Computed values

* CaAu₅ in F4̄3m, crystal structure from r2SCAN: r2SCAN + spin-orbit coupling average carrier speed at the Fermi level 7.70 ×10⁵ m/s
* YAl in Pm-3m, r2SCAN structure: LAK average carrier speed at the Fermi level 6.97 ×10⁵ m/s
* Heusler Cu₂HfAl in Fm3̄m, crystal structure from r2SCAN: PBEsol average carrier speed at the Fermi level 7.67 ×10⁵ m/s
* B20 PtAl, crystal structure from r2SCAN: LAK average carrier speed at the Fermi level 6.33 ×10⁵ m/s
* ScRhSi in Pnma, r2SCAN-optimized geometry with lattice parameters b < a < c: HSE06 average carrier speed at the Fermi level 4.01 ×10⁵ m/s
* ZrCu₂P₂ in P3̄m1, crystal structure from r2SCAN: PBEsol average carrier speed at the Fermi level 6.28 ×10⁵ m/s
* SrPt₂Cd₄ in P4₂/mnm, crystal structure from r2SCAN: r2SCAN + spin-orbit coupling average carrier speed at the Fermi level 8.26 ×10⁵ m/s
* ZrNiP₂ in P4/nmm, crystal structure from r2SCAN: PBEsol average carrier speed at the Fermi level 6.10 ×10⁵ m/s
* HfCuGe₂ in P4/nmm, crystal structure from r2SCAN: HSE06 average carrier speed at the Fermi level 7.91 ×10⁵ m/s
* W₂OsB₂ in Pnnm, at the r2SCAN equilibrium geometry, lattice constants ordered c < a < b: LAK average carrier speed at the Fermi level 3.94 ×10⁵ m/s
* YNi₃Ga₂ in P6/mmm, crystal structure from r2SCAN: LAK average carrier speed at the Fermi level 5.03 ×10⁵ m/s
* Li2Pt in P6/mmm, r2SCAN structure: HSE06 (remark: the lattice has imaginary phonons at 295 K in one or more functionals) average carrier speed at the Fermi level 11.0 ×10⁵ m/s
* LaMg2Cu9 in P63/mmc, r2SCAN structure: HSE06 average carrier speed at the Fermi level 5.69 ×10⁵ m/s
* HfOsSi in P6̄2m, crystal structure from r2SCAN: r2SCAN average carrier speed at the Fermi level 5.67 ×10⁵ m/s
* Hf₂CuSb₃ in P4̄m2, crystal structure from r2SCAN: PBEsol average carrier speed at the Fermi level 5.25 ×10⁵ m/s
* Mo₃Te₄ in R3̄, crystal structure from r2SCAN: LAK average carrier speed at the Fermi level 2.26 ×10⁵ m/s
* YRhGa in Pnma, r2SCAN-optimized geometry with lattice parameters b < a < c: PBEsol average carrier speed at the Fermi level 4.15 ×10⁵ m/s
* La₂Rh₃Si₅ in Ibam, at the r2SCAN equilibrium geometry, lattice constants ordered c < a < b: LAK average carrier speed at the Fermi level 3.46 ×10⁵ m/s
* Ta₃B₂ in P4/mbm, crystal structure from r2SCAN: HSE06 average carrier speed at the Fermi level 7.90 ×10⁵ m/s
* La2MgNi2 in P4/mbm, r2SCAN structure: r2SCAN average carrier speed at the Fermi level 3.86 ×10⁵ m/s
* TaPt3 in Pmmn, r2SCAN structure, axes a < c < b: r2SCAN average carrier speed at the Fermi level 4.63 ×10⁵ m/s
* BaMg₂Ge₂ in I4/mmm, crystal structure from r2SCAN: LAK average carrier speed at the Fermi level 4.69 ×10⁵ m/s
* hexagonal palladium silicide, crystal structure from r2SCAN: LAK average carrier speed at the Fermi level 7.88 ×10⁵ m/s
* YRh₅ in P6/mmm, crystal structure from r2SCAN: r2SCAN average carrier speed at the Fermi level 4.38 ×10⁵ m/s